{"compound": "BaTa2O6 (barium metatantalate)", "space_group": "C2/m", "method": "MACE-MPA-0 (machine-learned potential)", "minimum optical phonon frequency ω_min at the Γ point (imaginary modes negative) [cm^-1]": 76.12}
{"compound": "AsBa3", "space_group": "R-3m", "method": "PET-OMat-S (machine-learned potential)", "minimum optical phonon frequency ω_min at the Γ point (imaginary modes negative) [cm^-1]": 21.83}
{"compound": "S5Sn4", "space_group": "I4/m", "method": "DFT-r2SCAN", "minimum optical phonon frequency ω_min at the Γ point (imaginary modes negative) [cm^-1]": 58.31}
{"compound": "Cu2MoNi", "space_group": "P4mm", "method": "PET-OMat-S (machine-learned potential)", "minimum optical phonon frequency ω_min at the Γ point (imaginary modes negative) [cm^-1]": 130.1}
{"compound": "Co2HfSc", "space_group": "P4/mmm", "method": "PET-OMat-S (machine-learned potential)", "minimum optical phonon frequency ω_min at the Γ point (imaginary modes negative) [cm^-1]": 108.2}
{"compound": "MoTa5W4", "space_group": "P4/mmm", "method": "EAM (force field)", "minimum optical phonon frequency ω_min at the Γ point (imaginary modes negative) [cm^-1]": 50.23}
{"compound": "Al3Hf3Pd2Rh", "space_group": "P-62m", "method": "PET-OMAD-S (machine-learned potential)", "minimum optical phonon frequency ω_min at the Γ point (imaginary modes negative) [cm^-1]": 97.99}
{"compound": "Rh4TiZr3", "space_group": "P4/mmm", "method": "DFT-PBEsol", "minimum optical phonon frequency ω_min at the Γ point (imaginary modes negative) [cm^-1]": 44.90}
{"compound": "Co3PdTi4", "space_group": "R-3m", "method": "EAM (force field)", "minimum optical phonon frequency ω_min at the Γ point (imaginary modes negative) [cm^-1]": 88.89}
{"compound": "GaMgPd", "space_group": "Pnma", "method": "MACE-MPA-0 (machine-learned potential)", "remark": "doubtful: it relaxed to a cell whose proportions differ from the given one's by over 8%", "minimum optical phonon frequency ω_min at the Γ point (imaginary modes negative) [cm^-1]": 62.28}
{"compound": "Nb2Fe", "space_group": "I4/mcm", "method": "MEAM (force field)", "minimum optical phonon frequency ω_min at the Γ point (imaginary modes negative) [cm^-1]": 105.4}
{"compound": "SnZrBr6", "space_group": "C2/m", "method": "rVV10", "minimum optical phonon frequency ω_min at the Γ point (imaginary modes negative) [cm^-1]": 30.34}